Computed values

At the r2SCAN level, an O atom (bonded to 1 Ga and 3 Zn; 3.29 Å from the defect) at an O vacancy (charge 0; the missing O was bonded to 1 Ga and 3 Zn; nearest metals Zn at 1.4 Å, Ga at 1.7 Å, Zn at 2.5 Å, Zn at 2.7 Å and Zn at 2.8 Å) in amorphous Ga-Zn oxide (Ga:Zn = 1:2) (remark: such values missed their lab check; a learned potential made the glass; the sign means little, as η is near 1) shows a quadrupole coupling C_Q of ¹⁷O of -2.39 MHz and a field-gradient asymmetry η of 0.98.
At the r2SCAN level, an O atom (bonded to 2 In and 2 Zn at 1.89 to 2.13 Å) in amorphous InZnO_x (In/Zn = 1/2) (defect-free, quenched sample 7) (remark: such values missed their lab check; a learned potential made the glass) shows a quadrupole coupling C_Q of ¹⁷O of 2.38 MHz and a field-gradient asymmetry η of 0.29.
According to r2SCAN, an O atom (bonded to 2 In and 1 Ga; 3.01 Å from the defect) at interstitial H (charge -1; as H on metal; nearest metals Ga at 1.6 Å, Zn at 2.2 Å, Zn at 2.6 Å, Ga at 3.1 Å and Ga at 3.2 Å) in a-InGaZnO (In:Ga:Zn = 1:2:1) (remark: such values missed their lab check; a learned potential made the glass; usually not the lowest form at this charge; includes a lasting rearrangement of the glass) has a quadrupole coupling C_Q of ¹⁷O of 5.36 MHz and a field-gradient asymmetry η of 0.47.
According to HSE06 on r2SCAN geometries, an O atom (bonded to 1 In and 2 Ga at 1.85 to 2.04 Å) in a-InGaZnO (In:Ga:Zn = 1:4:1) (defect-free, quenched sample 3) (remark: such values missed their lab check; a learned potential made the glass) has a quadrupole coupling C_Q of ¹⁷O of 5.89 MHz.
At the HSE06 on r2SCAN geometries level, an O atom (bonded to 1 In and 2 Ga at 1.88 to 2.08 Å) in a-InGaZnO (In:Ga:Zn = 2:3:1) (defect-free, quenched sample 8) (remark: such values missed their lab check; a learned potential made the glass) shows a quadrupole coupling C_Q of ¹⁷O of 3.56 MHz.
At the HSE06 on r2SCAN geometries level, an O atom (bonded to 2 In and 2 Zn; 3.04 Å from the defect) at interstitial H (charge -1; as H on metal; nearest metals In at 1.8 Å, Zn at 1.8 Å, Zn at 2.8 Å, Zn at 2.9 Å and Zn at 3.0 Å) in amorphous In-Zn oxide (In:Zn = 1:5) (remark: such values missed their lab check; a learned potential made the glass; usually not the lowest form at this charge) shows a quadrupole coupling C_Q of ¹⁷O of 1.93 MHz.
At the r2SCAN level, an O atom (bonded to 4 In; 3.62 Å from the defect) at interstitial H (charge -1; as a hydroxyl; nearest metals Zn at 2.5 Å, Zn at 2.7 Å, In at 2.8 Å, In at 2.8 Å and In at 2.9 Å) in amorphous InZnO_x (In/Zn = 5/1) (remark: such values missed their lab check; a learned potential made the glass; it may ionize in a larger cell; metals trap two of the electrons, and in HSE06 such forms are almost never as stable as charge +1) shows a quadrupole coupling C_Q of ¹⁷O of -1.58 MHz and a field-gradient asymmetry η of 0.53.
According to LAK on r2SCAN geometries, an O atom (bonded to 2 In and 2 Zn; 2.65 Å from the defect) at an O vacancy (charge +2; the missing O was bonded to 2 Ga and 2 Zn; nearest metals Ga at 2.1 Å, Zn at 2.2 Å, Zn at 2.4 Å, Ga at 2.4 Å and Zn at 3.2 Å) in a-InGaZnO (In:Ga:Zn = 2:1:3) (remark: such values missed their lab check; a learned potential made the glass) has a quadrupole coupling C_Q of ¹⁷O of 1.21 MHz.
At the LAK on r2SCAN geometries level, an O atom (bonded to 2 Ga and 1 Zn; 2.90 Å from the defect) at interstitial H (charge +1; as a hydroxyl; nearest metals Ga at 2.4 Å, Zn at 2.5 Å, Ga at 3.0 Å, Ga at 3.1 Å and Ga at 3.2 Å) in amorphous GaZnO_x (Ga/Zn = 5/1) (remark: such values missed their lab check; a learned potential made the glass) shows a quadrupole coupling C_Q of ¹⁷O of 5.15 MHz.
According to HSE06 on r2SCAN geometries, an O atom (bonded to 1 Ga and 2 Zn; 2.99 Å from the defect) at interstitial H (charge -1; as H on metal; nearest metals Zn at 1.7 Å, Ga at 1.7 Å, Zn at 2.5 Å, Zn at 2.9 Å and Zn at 3.1 Å) in a-InGaZnO (In:Ga:Zn = 1:3:6) (remark: such values missed their lab check; a learned potential made the glass; usually not the lowest form at this charge) has a quadrupole coupling C_Q of ¹⁷O of 4.84 MHz.
According to r2SCAN, an O atom (neighbours Ga at 1.86 Å (which has 4 O), Ga at 1.86 Å (4 O), In at 2.19 Å (5 O); 3.72 Å from the defect) at an O vacancy (charge 0; the missing O was bonded to 1 In and 2 Ga; nearest metals Ga at 1.6 Å, In at 1.7 Å, Ga at 1.9 Å, Ga at 3.0 Å and Ga at 3.4 Å) in amorphous InGaO_x (In/Ga = 1/2) (remark: such values missed their lab check; a learned potential made the glass) has a quadrupole coupling C_Q of ¹⁷O of 4.95 MHz and a field-gradient asymmetry η of 0.58.
At the r2SCAN level, an O atom (bonded to 4 Zn; 3.50 Å from the defect) at interstitial H (charge +1; as a hydroxyl; nearest metals Zn at 2.4 Å, Zn at 2.5 Å, Zn at 2.7 Å, In at 2.8 Å and Zn at 3.0 Å) in amorphous InZnO_x (In/Zn = 1/3) (remark: such values missed their lab check; a learned potential made the glass) shows a quadrupole coupling C_Q of ¹⁷O of 2.91 MHz and a field-gradient asymmetry η of 0.62.
At the LAK on r2SCAN geometries level, an O atom (bonded to 3 Ga; 2.60 Å from the defect) at interstitial H (charge -1; as H on metal; nearest metals Ga at 1.6 Å, Ga at 2.8 Å, Ga at 2.9 Å, Ga at 3.0 Å and Ga at 3.2 Å) in Ga2O3 in the amorphous state (remark: such values missed their lab check; a learned potential made the glass; usually not the lowest form at this charge) shows a quadrupole coupling C_Q of ¹⁷O of 5.27 MHz.
According to r2SCAN, an O atom (bonded to 2 Ga and 1 Zn; 3.56 Å from the defect) at an O vacancy with one H 4.8 Å away (charge -1; as H on metal; the missing O was bonded to 1 In and 2 Zn; the metals nearest to the vacant site are In at 1.4 Å, Zn at 2.0 Å, Zn at 2.5 Å, Zn at 3.1 Å and Zn at 3.3 Å) in a-InGaZnO (In:Ga:Zn = 1:1:2) (remark: such values missed their lab check; a learned potential made the glass; metals trap two of the electrons, and in HSE06 such forms are almost never as stable as charge +1) has a quadrupole coupling C_Q of ¹⁷O of 4.96 MHz and a field-gradient asymmetry η of 0.42.
At the r2SCAN level, an O atom (bonded to 2 In and 1 Zn at 1.91 to 2.02 Å) in a-InGaZnO (In:Ga:Zn = 5:1:3) (defect-free, quenched sample 5) (remark: such values missed their lab check; a learned potential made the glass) shows a quadrupole coupling C_Q of ¹⁷O of 5.70 MHz and a field-gradient asymmetry η of 0.44.
At the r2SCAN level, an O atom (bonded to 2 In and 1 Ga at 1.86 to 2.13 Å) in amorphous InGaO_x (In/Ga = 2/1) (defect-free, quenched sample 4) (remark: such values missed their lab check; a learned potential made the glass) shows a quadrupole coupling C_Q of ¹⁷O of 5.30 MHz and a field-gradient asymmetry η of 0.85.
According to r2SCAN, an O atom (bonded to 4 In at 2.08 to 2.40 Å) in amorphous InGaO_x (In/Ga = 3/1) (defect-free, quenched sample 7) (remark: such values missed their lab check; a learned potential made the glass) has a quadrupole coupling C_Q of ¹⁷O of 2.49 MHz and a field-gradient asymmetry η of 0.86.
According to HSE06 on r2SCAN geometries, an O atom (bonded to 2 Ga and 1 Zn at 1.82 to 1.98 Å) (the lower in coupling of 2 such) in amorphous Ga-Zn oxide (Ga:Zn = 2:1) (defect-free, quenched sample 3) (remark: such values missed their lab check; a learned potential made the glass; the sign means little, as η is near 1) has a quadrupole coupling C_Q of ¹⁷O of -4.30 MHz.
According to HSE06 on r2SCAN geometries, an O atom (bonded to 2 Ga and 1 Zn; 2.90 Å from the defect) at an O vacancy (charge +2; the missing O was bonded to 1 Ga and 2 Zn; nearest metals Zn at 2.2 Å, Ga at 2.7 Å, Zn at 2.8 Å, Zn at 3.0 Å and Ga at 3.5 Å) in amorphous InGaZnO4 (cooled at 3 K/ps) (remark: such values missed their lab check; a learned potential made the glass; includes a lasting rearrangement of the glass) has a quadrupole coupling C_Q of ¹⁷O of 5.13 MHz.
At the HSE06 on r2SCAN geometries level, an O atom (bonded to 2 In and 2 Zn at 2.06 to 2.20 Å) in a-InGaZnO (In:Ga:Zn = 2:1:2) (defect-free, quenched sample 5) (remark: such values missed their lab check; a learned potential made the glass) shows a quadrupole coupling C_Q of ¹⁷O of 3.29 MHz.
At the HSE06 on r2SCAN geometries level, an O atom (bonded to 4 In; 3.52 Å from the defect) at an O vacancy with one H 4.0 Å away (charge -1; as H on metal; the missing O was bonded to 4 In; the metals nearest to the vacant site are In at 1.7 Å, In at 1.9 Å, In at 2.0 Å, Zn at 3.7 Å and Ga at 3.8 Å) in a-InGaZnO (In:Ga:Zn = 4:1:1) (remark: such values missed their lab check; a learned potential made the glass; metals trap two of the electrons, and in HSE06 such forms are almost never as stable as charge +1) shows a quadrupole coupling C_Q of ¹⁷O of 2.69 MHz.
According to HSE06 on r2SCAN geometries, an O atom (bonded to 3 In at 2.07 to 2.16 Å) in a-InGaZnO (In:Ga:Zn = 5:1:6) (defect-free, quenched sample 6) (remark: such values missed their lab check; a learned potential made the glass) has a quadrupole coupling C_Q of ¹⁷O of 2.98 MHz.
At the HSE06 on r2SCAN geometries level, an O atom (bonded to 2 Ga and 1 Zn; 3.91 Å from the defect) at interstitial H (charge -1; as a hydroxyl; nearest metals Ga at 2.5 Å, Zn at 2.5 Å, Zn at 2.6 Å, Ga at 2.7 Å and In at 2.9 Å) in a-InGaZnO (In:Ga:Zn = 1:3:2) (remark: such values missed their lab check; a learned potential made the glass; metals trap two of the electrons, and in HSE06 such forms are almost never as stable as charge +1; includes a lasting rearrangement of the glass) shows a quadrupole coupling C_Q of ¹⁷O of 4.68 MHz.
According to LAK on r2SCAN geometries, an O atom (bonded to 2 In and 1 Ga; 3.16 Å from the defect) at an O vacancy holding one H (charge -1; as H on metal; the missing O was bonded to 3 In and 1 Zn; nearest metals In at 2.0 Å, Zn at 2.2 Å, In at 2.3 Å, In at 2.3 Å and Ga at 3.0 Å) in a-InGaZnO (In:Ga:Zn = 3:1:1) (remark: such values missed their lab check; a learned potential made the glass; it may ionize in a larger cell; metals trap two of the electrons, and in HSE06 such forms are almost never as stable as charge +1; includes a lasting rearrangement of the glass) has a quadrupole coupling C_Q of ¹⁷O of 3.85 MHz.